Task: estimate the ωB97M-V//ωB97X-D3(BJ) result for the gas-phase ligand exchange InHCl2 + SiH4 → InH2Cl + SiH3Cl (remark: not checked against measurements).
Answer: reaction enthalpy ΔHr (298 K) 18.9 kJ/mol, Gibbs free energy of reaction at 100 °C and 1 bar 15.0 kJ/mol, Gibbs free energy of reaction at 200 °C and 1 bar 13.7 kJ/mol, Gibbs free energy of reaction at 300 °C and 1 bar 12.4 kJ/mol and Gibbs free energy of reaction at 400 °C and 1 bar 11.1 kJ/mol

Q: What does r²SCAN give for RhSi (space group P213) (B20 structure, in shear on (001) along [110], other stresses relaxed)?
A: The relative volume change at 1.4% shear strain is 0.0 %, the relative volume change at 3.5% shear strain is 0.1 %, the relative volume change at 7% shear strain is 0.2 %, the relative volume change at 10.5% shear strain is 0.5 %, the relative volume change at 14% shear strain is 0.9 % and the relative volume change at 17.5% shear strain is 1.5 %.

Task: estimate the RPBE//rev-vdW-DF2 result for the reaction CuI* + Al* → AlI* + Cu* on Al/Cu-terminated θ-CuAl2(101).
Answer: barrier height from the separately adsorbed reactants 0.26 eV

Q: What does harmonic transition-state theory on r²SCAN+rVV10//rev-vdW-DF2 give for the reaction cyclo[C(CO)CHCHCHCH]* → cyclo[CCHCHCHCH]* + CO* on Ir(100) (remark: the same calculation in rev-vdW-DF2 missed its lab check on barriers)?
A: The log10 of the rate constant of the forward reaction in s⁻¹ at 200 °C is 6.8, the log10 of the rate constant of the forward reaction in s⁻¹ at 300 °C is 8.0, the log10 of the rate constant of the forward reaction in s⁻¹ at 400 °C is 8.9, the lg(k_rev/s⁻¹) at 300 °C, site-normalised, unit coverages is 1.4 and the log10 of the reaction probability per gas-surface collision at 300 °C is 0.0.

Task: estimate the ωB97M-V/C-PCM//B3LYP-D4 result for Si–Si bond breaking by F⁻ attack on SiH(SiH3)2-SiH3 in water (cluster model for Si) (explicit solvation by 2 further H2O, 1 mol dm⁻³ etchant, by an associative mechanism) (remark: this method missed its lab check).
Answer: G_rel of the product complex (25 °C, reference: infinitely separated reactants) -28.9 kJ/mol

Task: estimate the HSE result for a Si-on-N antisite adjacent to a Mg-on-Si substitution (Si_N–Mg_Si) in beta-Si3N4 (N site, CN = 3 (Si), d_avg = 1.74 Å, M = 0 μB (q = -1), 1 μB (q = -2), metastable at q = -1) (remark: such values missed their lab check).
Answer: Franck–Condon relaxation energy in charge state -1 after a vertical transition from charge state -2 1.11 eV, electron–phonon coupling strength (Huang–Rhys factor) in charge state -1, from the geometry of charge state -2 26, effective vibrational quantum ħΩ at charge -1 along the generalized coordinate Q between charge states -1 and -2 37 meV, Franck–Condon relaxation energy in charge state -2 after a vertical transition from charge state -1 1.51 eV, electron–phonon coupling strength (Huang–Rhys factor) in charge state -2, from the geometry of charge state -1 41 and effective vibrational quantum ħΩ at charge -2 along the generalized coordinate Q between charge states -1 and -2 33 meV

Q: What does r²SCAN give for interstitial C adjacent to a substitutional Mg atom (C_i–Mg_C) in cubic diamond (C) (global-minimum configuration found for each charge state)?
A: The lowest eigenvalue of the elastic dipole tensor in charge state -2, with the Fermi level at the VBM (positive for lattice expansion) is 31.0 eV, the intermediate principal value of the elastic dipole tensor (positive = expansive) for charge state -2, Fermi level at the VBM is 42.5 eV and the largest elastic dipole eigenvalue at charge -2, Fermi energy at the valence-band maximum (positive if the lattice expands) is 96.0 eV.

Task: estimate the r²SCAN+rVV10//rev-vdW-DF2 result for the reaction Co(CH2CHCH2)(CO)3* → Co(CH2CHCH)(CO)3* + H* on Co(0001) (remark: the same calculation in rev-vdW-DF2 missed its lab check; a ligand is bound by another atom than usual; its magnetic state may differ from rev-vdW-DF2's; it probably has a faster way to split).
Answer: barrier height from the adsorbed reactant to the transition state 0.78 eV

Task: estimate the HSE06-D3(BJ)//r²SCAN+rVV10 result for the reaction O-H* + BCl3 → O-BCl2* + HCl (first ligand exchange) on hydroxylated wurtzite ZnO(0001), with 5.6 bridging OH per nm² (1.08 nm² cell) (remark: the polar slab has an unscreened field).
Answer: calculated thin-slab band gap including surface states before the reaction 2.82 eV, energy of the slab's highest occupied state with respect to vacuum prior to reaction -4.97 eV and slab LUMO energy relative to vacuum before the reaction step -2.15 eV

Task: estimate the r²SCAN result for Ge at the Mo(110)/β-Si3N4(0001) coincidence interface (Mo-site substitutional solute 3.2 Å off the interface plane, 1 solute per 1.05 nm², 15:2 surface-cell ratio, 19.5° in-plane rotation, Si3N4 under 3.6% and 1.5% strain) (remark: not checked against measurements; an idealized interface, with no sites tried inside the Si3N4).
Answer: dopant or impurity segregation energy, bulk Mo substitutional site as zero (negative if trapped) -0.05 eV

Task: estimate the HSE06 on r²SCAN geometries result for the recoil ejection of H from the surface of (100) face of silicon, 2×1 reconstructed and covered with one hydrogen per dimer atom, after gaining 3.4 HCl units per square nanometer (hydrogen at a depth of 2.10 Å from the slab's highest atom, attached through 1 H–Si bond, recoiling perpendicularly outward, 0 K, 1.18 nm² cell) (remark: the same calculation in r2SCAN missed its lab check on differences between elements' cohesive energies).
Answer: frozen-geometry removal energy E_rem of neutral H 3.48 eV

Q: What does r²SCAN-D4//ωB97X-D3(BJ) give for an intermediate complex in the gas-phase protolytic reaction between W(NH2)2Cl4 and NH3 forming W(NH2)3Cl3 and HCl (singlet PES, new W–N bond alongside the initial H–N bond, without any other reacting bonds) (remark: not checked against measurements)?
A: The H(298 K) − ΣH(free reactants, 298 K) is -30.1 kJ/mol.

Task: estimate the HISS result for an As-on-Ga substitution (As_Ga) in monoclinic Ga2O3 (4-fold O-coordinated Ga site, mean distance 1.84 Å, total magnetic moment 0 μB for q = +2 and 1 μB for q = +1) (remark: one charge is never the lowest (negative U); the host also self-traps holes; such values missed their lab check).
Answer: free-to-bound emission linewidth at 0 K (hole capture in charge state +1) 0.74 eV

Task: estimate the r²SCAN with semicore states result for an O atom (bonded to 1 In, 1 Ga and 1 Zn at 1.82 to 2.13 Å) in non-crystalline In–Ga–Zn oxide with [In]:[Ga]:[Zn] = 3:1:1 (quenched sample no. 8, free of defects) (remark: such values missed their lab check; a learned potential made the glass).
Answer: oxygen-17 quadrupolar coupling C_Q 4.40 MHz

Task: estimate the r²SCAN result for α-Ga2O3 (R-3c) with F on 4.17% of the O sites (2.6×10²¹ cm⁻³) (periodic array of neutral dopants, at the undoped r2SCAN lattice) (remark: not checked against measurements).
Answer: SOC-induced change in EF − E_CBM (undoped host, rigid-band approximation, same electron concentration) 0.000 eV

Task: estimate the r²SCAN on HSE06 geometries result for a Ni-on-Y substitution (Ni_Y) in cubic Y2O3 (charge -1, spin 1, on the Y site with 6 O at a mean 2.28 Å, about S6 symmetry, nucleus: Y with 6 O at 2.22 to 2.36 Å, 3.97 Å from the atom with the most spin, mean of 6 alike).
Answer: atomic spin population (Voronoi partitioning) 0.002 electrons